First-principles data

α-cristobalite SiO2(101) with 4.9 single silanols per nm², reaction O-WF5* + H2Se → O-WF4(SeH)* + HF (co-reactant's ligand exchange; following O-H* + WF6 → O-WF5* + HF; the grafted W is bonded to one O of the surface), 1.63 nm² cell | transition-state theory on rev-vdW-DF2//r2SCAN+rVV10 (remark: r2SCAN+rVV10 missed its lab check on barriers; a higher saddle may lie on the way; the products lie above the transition state) | log10(r/s⁻¹) per free site from the gas at 1 Torr and 100 °C -7.8 | log10(r/s⁻¹) per free site from the gas at 1 Torr and 200 °C -6.2 | log10(r/s⁻¹) per free site from the gas at 1 Torr and 300 °C -5.1 | log10(r/s⁻¹) per free site from the gas at 1 Torr and 400 °C -4.4 | log10 of the rate constant (s⁻¹) for reaction from the adsorbed state at 100 °C -2.4 | log10 of the rate constant (s⁻¹) for reaction from the adsorbed state at 200 °C 0.0
bare (110) surface of InAs, etch step HF(g) → F (on 1 In) + H (on 1 As) (HF splitting its H-F bond, starting over In and As), 1.57 nm² cell | transition-state theory on rev-vdW-DF2//r2SCAN+rVV10 (remark: not checked against measurements) | log10(r/s⁻¹) for barrier crossing per vacant site from the gas at 1 Torr and 250 °C 4.7 | log10(r/s⁻¹) for barrier crossing per vacant site from the gas at 1 Torr and 600 °C 4.1 | log10 of the rate constant in s⁻¹ for reaction from the adsorbed state at 25 °C 7.9 | log10 of the rate constant in s⁻¹ for reaction from the adsorbed state at 250 °C 9.8 | log10 of the rate constant in s⁻¹ for reaction from the adsorbed state at 600 °C 10.9
bare Ge(001)-2×1 surface, reaction SiF4(g) → SiF3* + F* (dissociative adsorption; the two halves go to the two atoms of one dimer) at whichever two nearby dimer atoms give the lowest path (bare Ge and bare Ge), 2.56 nm² cell | transition-state theory on r2SCAN+rVV10 (remark: this method missed its lab check on barriers) | log10(rate/s⁻¹) per free site from the gas at 1 Torr, 300 °C -2.4 | log10(rate/s⁻¹) per free site from the gas at 1 Torr, 400 °C -1.8 | log10(rate/s⁻¹) per free site from the gas at 1 Torr, 500 °C -1.3 | log10 of the rate constant in s⁻¹ from the adsorbed state at 300 °C 5.0 | log10 of the rate constant in s⁻¹ from the adsorbed state at 400 °C 5.9 | log10 of the rate constant in s⁻¹ from the adsorbed state at 500 °C 6.6
bare GaN(101̄0) surface, reaction H2 → H* + H* (dissociative adsorption), 0.99 nm² cell | transition-state theory on HSE06-D3(BJ)//r2SCAN+rVV10 (remark: r2SCAN+rVV10 missed its lab check on barriers) | log10(rate/s⁻¹) per free site from the gas at 1 Torr, 100 °C 4.0 | log10(rate/s⁻¹) per free site from the gas at 1 Torr, 200 °C 3.8 | log10(rate/s⁻¹) per free site from the gas at 1 Torr, 300 °C 3.8 | log10(rate/s⁻¹) per free site from the gas at 1 Torr, 400 °C 3.7
hydroxylated rutile SnO2(110), with 4.7 terminal OH and 4.7 bridging OH per nm², reaction O-H* + Si2Cl6 → O-Si(SiCl3)Cl2* + HCl (first ligand exchange; SiCl3 = trichlorosilyl), 1.29 nm² cell | transition-state theory on ωB97M-V//r2SCAN+rVV10 (remark: r2SCAN+rVV10 missed its lab check on barriers; a barrierless path may exist; sensitive to the slab's thickness) | log10(rate/s⁻¹) per free site from the gas at 1 Torr, 100 °C 1.8 | log10(rate/s⁻¹) per free site from the gas at 1 Torr, 200 °C 1.3 | log10(rate/s⁻¹) per free site from the gas at 1 Torr, 300 °C 1.0 | log10(rate/s⁻¹) per free site from the gas at 1 Torr, 400 °C 0.8 | log10 of the rate constant in s⁻¹ from the adsorbed state at 100 °C 7.5 | log10 of the rate constant in s⁻¹ from the adsorbed state at 200 °C 8.3
otherwise clean GaN(101̄0), one Si in the nearest like top site (not bonded to the site), reaction NH3(g) + CH3* → NH2* + CH4(g) (exchange with a surface group; the molecule's H atom bonds to the surface group's C atom, and the rest of the molecule stays on the surface) at a surface Ga atom, a neighbouring N bears H, 1.32 nm² cell | transition-state theory on RPBE//r2SCAN+rVV10 (remark: not checked against measurements; a barrierless path may exist; its electronic state is in doubt) | log10(rate/s⁻¹) per free site from the gas at 1 Torr, 1100 °C 2.3 | log10 of the rate constant in s⁻¹ from the adsorbed state at 700 °C 8.2 | log10 of the rate constant in s⁻¹ from the adsorbed state at 900 °C 9.1 | log10 of the rate constant in s⁻¹ from the adsorbed state at 1100 °C 9.7
hydroxylated α-Al₂O₃(0001), with 15.3 bridging OH per nm², reaction O-Al(iBu)2* + H2O → O-Al(iBu)(OH)* + isobutane (co-reactant's ligand exchange; following O-H* + Al(iBu)3 → O-Al(iBu)2* + isobutane; the grafted Al is bonded to one O and one OH of the surface), 1.37 nm² cell | transition-state theory on HSE06-D3(BJ)//r2SCAN+rVV10 (remark: r2SCAN+rVV10 missed its lab check on barriers) | log10(r/s⁻¹) per free site from the gas at 1 Torr and 100 °C -1.2 | log10(r/s⁻¹) per free site from the gas at 1 Torr and 200 °C -0.5 | log10(r/s⁻¹) per free site from the gas at 1 Torr and 300 °C -0.1 | log10(r/s⁻¹) per free site from the gas at 1 Torr and 400 °C 0.2 | log10 of the rate constant (s⁻¹) for reaction from the adsorbed state at 100 °C 0.8 | log10 of the rate constant (s⁻¹) for reaction from the adsorbed state at 200 °C 3.2
β-Si₃N₄(0001) slab covered with 6.0 Cl/nm² and 6.0 NH/nm², etch step (*N)2SiCl2 + HF(g) → (*N)SiCl2F + *NH (HF breaking the Si-N back bond; once the site has reacted with 1 HCl; the site also has a dative bond to *NH2), 1.50 nm² cell | transition-state theory on rev-vdW-DF2//r2SCAN+rVV10 (remark: r2SCAN+rVV10 missed its lab check on barriers; a barrierless path may exist; includes the relief of any strain from the step before) | log10(r/s⁻¹) for barrier crossing per vacant site from the gas at 1 Torr and 25 °C -5.5 | log10(r/s⁻¹) for barrier crossing per vacant site from the gas at 1 Torr and 250 °C -2.2 | log10(r/s⁻¹) for barrier crossing per vacant site from the gas at 1 Torr and 600 °C -0.4
monolayer WSe2, etch step ClF3(g) → ClF2 (near the surface, with no covalent bond to it) + F (on 1 Se), where the ClF2 is held as an anion (ClF3 breaking its Cl-F bond), 1.51 nm² cell | transition-state theory on RPBE//r2SCAN+rVV10 (remark: not checked against measurements) | log10(r/s⁻¹) for barrier crossing per vacant site from the gas at 1 Torr and 25 °C 1.0 | log10(r/s⁻¹) for barrier crossing per vacant site from the gas at 1 Torr and 250 °C 1.5 | log10(r/s⁻¹) for barrier crossing per vacant site from the gas at 1 Torr and 600 °C 2.0
monoclinic ZrO₂(1̄11) hydroxylated to 4.5 bridging OH/nm², reaction O-AlEt2* + H2O → O-AlEt(OH)* + C2H6 (co-reactant's ligand exchange; following O-H* + AlEt3 → O-AlEt2* + C2H6; the grafted Al is bonded to two O of the surface), 1.33 nm² cell | transition-state theory on RPBE//r2SCAN+rVV10 (remark: r2SCAN+rVV10 missed its lab check on barriers; a higher saddle may lie on the way; a lower path may exist; the barrier may be largely the molecule's release from another site) | log10(r/s⁻¹) per free site from the gas at 1 Torr and 400 °C -3.9 | log10 of the rate constant (s⁻¹) for reaction from the adsorbed state at 100 °C -6.0 | log10 of the rate constant (s⁻¹) for reaction from the adsorbed state at 200 °C -2.0 | log10 of the rate constant (s⁻¹) for reaction from the adsorbed state at 300 °C 0.5 | log10 of the rate constant (s⁻¹) for reaction from the adsorbed state at 400 °C 2.3
clean Al(111), reaction SiH2Cl2 → SiH2Cl* + Cl* (dissociative adsorption), 1.10 nm² cell | transition-state theory on RPBE//r2SCAN+rVV10 (remark: r2SCAN+rVV10 missed its lab check on barriers; a higher saddle may lie on the way; a lower path may exist) | log10(rate/s⁻¹) per free site from the gas at 1 Torr, 100 °C -11.5 | log10(rate/s⁻¹) per free site from the gas at 1 Torr, 200 °C -8.7 | log10(rate/s⁻¹) per free site from the gas at 1 Torr, 300 °C -6.8 | log10(rate/s⁻¹) per free site from the gas at 1 Torr, 400 °C -5.5
clean GaAs (110), reaction SbH3(g) → SbH2* + H* (dissociative adsorption; SbH2 goes to the Ga atom and H to the As atom) at two bonded surface atoms (bare Ga and bare As), 1.35 nm² cell | transition-state theory on r2SCAN+rVV10 (remark: this method missed its lab check on barriers) | log10(rate/s⁻¹) per free site from the gas at 1 Torr, 400 °C -0.1 | log10(rate/s⁻¹) per free site from the gas at 1 Torr, 550 °C 0.5 | log10(rate/s⁻¹) per free site from the gas at 1 Torr, 700 °C 0.8 | log10 of the rate constant in s⁻¹ from the adsorbed state at 400 °C 5.9 | log10 of the rate constant in s⁻¹ from the adsorbed state at 550 °C 7.2 | log10 of the rate constant in s⁻¹ from the adsorbed state at 700 °C 8.1